Computed values

[r²SCAN with half a core hole] a-In-Ga-O (cation ratio In:Ga = 2:1), O atom (of a hydroxyl; neighbours In at 2.13 Å (which has 6 O), In at 2.29 Å (6 O), In at 2.31 Å (5 O); H at 0.989 Å; 0.99 Å from the defect) at interstitial H (charge +1; as a hydroxyl; nearest metals In at 2.3 Å, In at 2.6 Å, In at 2.7 Å, In at 2.7 Å and Ga at 3.0 Å), broadened by 1 eV, energy scale aligned to the experimental peak of ZnO (remark: not checked against measurements; a learned potential made the glass): peak cross-section of the O K-edge absorption (1st of 5 peaks) = 0.76 Mb, peak cross-section of the O K-edge absorption (2nd of 5 peaks) = 0.85 Mb, peak cross-section of the O K-edge absorption (3rd of 5 peaks) = 0.99 Mb, peak cross-section of the O K-edge absorption (4th of 5 peaks) = 1.18 Mb, peak cross-section of the O K-edge absorption (5th of 5 peaks) = 0.63 Mb
[LAK with a full core hole on r²SCAN geometries] InGaZnO₄ (amorphous, low density, 4.75 g/cm³), O atom (of a hydroxyl; neighbours In at 2.24 Å (which has 6 O), In at 2.25 Å (6 O), In at 2.25 Å (5 O); H at 0.977 Å; 0.98 Å from the defect) at interstitial H (charge +1; as a hydroxyl; nearest metals In at 2.8 Å, In at 2.8 Å, Ga at 2.8 Å, In at 2.9 Å and Ga at 2.9 Å), broadened by 1 eV, energy scale aligned to the experimental peak of ZnO (remark: not checked against measurements; a learned potential made the glass): peak cross-section of the O K-edge absorption (1st of 2 peaks) = 1.05 Mb, peak cross-section of the O K-edge absorption (2nd of 2 peaks) = 1.21 Mb
[r²SCAN with a full core hole] a-In-Ga-O (cation ratio In:Ga = 1:1), O atom (of a hydroxyl; neighbours Ga at 2.03 Å (which has 5 O), Ga at 2.10 Å (5 O), In at 2.31 Å (6 O); H at 0.971 Å; 0.97 Å from the defect) at interstitial H (charge +1; as a hydroxyl; nearest metals Ga at 2.5 Å, In at 2.6 Å, Ga at 2.6 Å, Ga at 2.7 Å and In at 2.8 Å), broadened by 1 eV, energy scale aligned to the experimental peak of ZnO (remark: not checked against measurements; a learned potential made the glass; includes a lasting rearrangement of the glass): peak cross-section of the O K-edge absorption (1st of 3 peaks) = 1.51 Mb, peak cross-section of the O K-edge absorption (2nd of 3 peaks) = 0.76 Mb, peak cross-section of the O K-edge absorption (3rd of 3 peaks) = 0.77 Mb
[LAK with a full core hole on r²SCAN geometries] a-Ga-Zn-O (cation ratio Ga:Zn = 5:1), O atom (neighbours Ga at 1.83 Å (which has 4 O), Ga at 1.92 Å (5 O), Ga at 2.05 Å (5 O)), quenched structure 6, no defects, broadening of 1 eV, energy axis shifted so the ZnO peak matches experiment (remark: not checked against measurements; a learned potential made the glass): peak cross-section of the O K-edge absorption (1st of 3 peaks) = 1.26 Mb, peak cross-section of the O K-edge absorption (2nd of 3 peaks) = 0.53 Mb, peak cross-section of the O K-edge absorption (3rd of 3 peaks) = 0.57 Mb
[LAK with a full core hole on r²SCAN geometries] amorphous oxide with a metal composition of In:Ga:Zn = 2:1:3, O atom (neighbours Ga at 1.87 Å (which has 4 O), Zn at 2.03 Å (4 O), In at 2.06 Å (3 O), Zn at 2.17 Å (4 O); 3.27 Å from the defect) at an O vacancy (charge +2; the missing O was bonded to 2 In and 2 Zn; nearest metals In at 2.4 Å, In at 2.4 Å, Zn at 2.6 Å, Zn at 3.4 Å and Zn at 3.5 Å), broadened by 1 eV, energy scale aligned to the experimental peak of ZnO (remark: not checked against measurements; a learned potential made the glass): peak cross-section of the O K-edge absorption (1st of 4 peaks) = 0.36 Mb, peak cross-section of the O K-edge absorption (2nd of 4 peaks) = 0.74 Mb, peak cross-section of the O K-edge absorption (3rd of 4 peaks) = 0.96 Mb, peak cross-section of the O K-edge absorption (4th of 4 peaks) = 0.70 Mb
[r²SCAN with a full core hole] amorphous oxide with a metal composition of In:Ga:Zn = 2:3:1, O atom (neighbours Ga at 1.86 Å (which has 4 O), Ga at 1.91 Å (4 O), In at 2.10 Å (5 O); 1.48 Å from the defect) at an O vacancy (charge +2; the missing O was bonded to 1 In and 2 Ga; nearest metals Ga at 1.9 Å, In at 2.0 Å, Ga at 2.2 Å, In at 2.9 Å and Ga at 3.6 Å), broadened by 1 eV, energy scale aligned to the experimental peak of ZnO (remark: not checked against measurements; a learned potential made the glass; includes a lasting rearrangement of the glass): peak cross-section of the O K-edge absorption (1st of 4 peaks) = 0.99 Mb, peak cross-section of the O K-edge absorption (2nd of 4 peaks) = 1.03 Mb, peak cross-section of the O K-edge absorption (3rd of 4 peaks) = 0.57 Mb, peak cross-section of the O K-edge absorption (4th of 4 peaks) = 0.39 Mb
[r²SCAN with a full core hole] amorphous oxide with a metal composition of In:Ga:Zn = 3:2:1, mean spectrum of 64 random O atoms, without defects, with a broadening of 1 eV, energy calibration based on the measured peak position of ZnO (remark: not checked against measurements; a learned potential made the glass): peak cross-section of the O K-edge absorption (the only peak) = 0.90 Mb
[r²SCAN with a full core hole] amorphous Ga-Zn oxide (Ga:Zn = 1:1), O atom (neighbours Ga at 1.84 Å (which has 4 O), Zn at 1.92 Å (4 O), Zn at 2.01 Å (4 O)), defect-free, quenched sample 6, 1 eV broadening, energy scale calibrated to ZnO's measured peak (remark: not checked against measurements; a learned potential made the glass): peak cross-section of the O K-edge absorption (1st of 2 peaks) = 0.89 Mb, peak cross-section of the O K-edge absorption (2nd of 2 peaks) = 1.13 Mb
[LAK with a full core hole on r²SCAN geometries] a-In-Zn-O (cation ratio In:Zn = 5:1), O atom (neighbours In at 2.06 Å (which has 5 O), In at 2.16 Å (5 O), In at 2.32 Å (6 O); 2.36 Å from the defect) at an O vacancy (charge +2; the missing O was bonded to 4 In; nearest metals In at 2.1 Å, In at 2.2 Å, In at 2.4 Å, In at 2.8 Å and In at 3.6 Å), broadened by 1 eV, energy scale aligned to the experimental peak of ZnO (remark: not checked against measurements; a learned potential made the glass): peak cross-section of the O K-edge absorption (1st of 4 peaks) = 0.80 Mb, peak cross-section of the O K-edge absorption (2nd of 4 peaks) = 0.63 Mb, peak cross-section of the O K-edge absorption (3rd of 4 peaks) = 0.43 Mb, peak cross-section of the O K-edge absorption (4th of 4 peaks) = 0.42 Mb
[LAK with a full core hole on r²SCAN geometries] amorphous oxide with a metal composition of In:Ga:Zn = 3:1:1, O atom (neighbours Ga at 1.84 Å (which has 4 O), In at 2.17 Å (6 O), In at 2.19 Å (6 O)), quenched structure 8, no defects, broadening of 1 eV, energy axis shifted so the ZnO peak matches experiment (remark: not checked against measurements; a learned potential made the glass): peak cross-section of the O K-edge absorption (1st of 2 peaks) = 1.25 Mb, peak cross-section of the O K-edge absorption (2nd of 2 peaks) = 0.85 Mb